DFT results

Crystal & Space group & Case & Functional & Remark & Result \\
\hline
KAsN2 & Fd-3m & - & PBEsol & doubtful & hole mass (harmonic mean over directions) 1.045 m_e \\
ZrMo2O8 & P-3m1 & at p = 1.5 GPa & LDA & - & hole mass (harmonic mean over directions) 2.444 m_e \\
PbNiC2O6 & R-3m & - & LAK & - & hole mass (harmonic mean over directions) 3.318 m_e; largest spin moment on one atom 1.759 μB \\
KInF3 & R3 & - & WC & - & hole mass (harmonic mean over directions) 2.190 m_e \\
SrMg2Sb2O8 & R-3 & - & mBJ & - & hole mass (harmonic mean over directions) 3.561 m_e \\
Sn2ZnO2Cl2 & C2/m & - & rev-vdW-DF2 & - & hole mass (harmonic mean over directions) 0.966 m_e \\
ordered WSe1.25Te0.75 & Cm & - & LDA & - & hole mass (harmonic mean over directions) 0.996 m_e \\
Pb2SeBr2 & R-3m & -3.6% uniaxial deformation along [1-100], cell otherwise fixed & rev-vdW-DF2 & - & hole mass (harmonic mean over directions) 0.425 m_e; energy relative to the unstrained cell 6.747 meV/atom; uniaxial stress, positive in tension -1.815 GPa \\
SiSe2 & Ibam & -0.75% uniaxial strain along [100] & N12 & - & hole mass (harmonic mean over directions) 1.611 m_e \\
C26H10F2N4S2 & P-1 & at p = 3 GPa & HLE17 & - & hole mass (harmonic mean over directions) 1.444 m_e \\
HfFe2Ge & Fm-3m & - & TASK & - & hole mass (harmonic mean over directions) 0.302 m_e \\
pyrite-type SiN2 & - & - & GFN1-xTB (tight binding) & - & hole mass (harmonic mean over directions) 1.215 m_e \\